Formula	Symmetry	Case	Method	Remark	Average electron effective mass [m_e]	expt.
Li8TiSnO8	Amm2	-	DFT-PBEsol	-	0.74	-
monoclinic Mg5CaSe6	C2/m	-	GLLB-SC	-	0.39	-
triclinic Ga4AlNP4	P1	-1.6% (001) biaxial strain	AK13	-	0.40	-
rhombohedral Al3In4N7	R3m	-	DFT-r2SCAN	-	0.19	-
trigonal ordered ZrS0.2Se1.8	P3m1	-	DFT-r2SCAN	-	0.52	-
monoclinic CH7N7O4	Pc	+3.6% (001) biaxial strain, out-of-plane dimension fixed	HSE06+D3(BJ)	-	6.46	-
orthorhombic WTiO5	Pmc2_1	-0.75% [100] uniaxial strain	vdW-DF2	-	0.98	-
hexagonal PdSrO3	P6_3/mmc	in the BaPdO3 lattice	DFT-r2SCAN	-	1.12	-
monoclinic ScBi2S4Cl	C2/m	-	vdW-DF3-opt1	-	0.24	-
hexagonal CdTe	-	-	DFT (LDA)	-	0.06	CdTe (F-43m): electron mass = 0.11 m_e (298 K)
rhombohedral ordered In0.2Al0.8As0.8Sb0.2	R3m	+1% (0001) biaxial strain, out-of-plane dimension fixed	DFT-HSE06	-	0.10	-
rhombohedral Pb2ScLiO6	R3	-	N12-SX	-	0.42	-
tetragonal ordered Hg0.2Zn0.8S	I-4	-	optB88-vdW	-	0.14	-
rhombohedral Pb3BeTe3S	R3m	-	TPSS	-	0.99	-
orthorhombic Cu2BaGeS4	I222	-	DFT-HSE06	-	0.42	-
monoclinic InPS	C2/m	-	r²SCAN+D3(BJ)	-	0.26	-
tetragonal Pb4CdSe5	I4/mmm	-	HSE12s	-	0.21	-
Au3AsSe3	R3c	-	DFT-r2SCAN	-	0.28	-
trigonal Bi2CaO6	P-31m	-	TM	-	0.34	-
trigonal LuCaLiF6	P3	[1-100] axis strained by +1.6%, remaining dimensions unchanged	DFT-PBEsol	doubtful: the differences between the cells may be largely numerical noise or rounding	0.55	-
monoclinic P2TeSeS	C2/m	-	PBEsol+D3(BJ)	doubtful: it relaxed to a cell whose proportions differ from the given one's by over 8%	0.16	-
C3H5NSe2	P-1	-	OFR2	doubtful	3.23	-
triclinic C4H10Se	P1	+1.5% (010) biaxial strain	DFT-r2SCAN	doubtful	1.07	-
beta-V2O5	-	+2% (001) biaxial strain	rev-vdW-DF2	doubtful	1.14	-